Computed values

amorphous InGaZnO4 of low density (5.53 g/cm³), O atom (bonded to 1 In and 2 Ga; 2.97 Å from the defect) at an O vacancy holding one H (charge +1; as H on metal; the missing O was bonded to 1 In and 2 Ga; nearest metals Ga at 1.7 Å, In at 2.2 Å, Ga at 2.5 Å, Zn at 3.0 Å and Ga at 3.5 Å)
functional: r²SCAN
remark: not checked against measurements; a learned potential made the glass; without the cell's charged background, about 0.2 eV higher per unit of positive charge; with the core hole its sign may differ
initial-state O 1s core-level shift (CLS) from the mean O binding energy in the defect-free film: 0.10 eV
initial-state oxygen 1s core-electron binding energy minus that of the same atom without the defect: 0.03 eV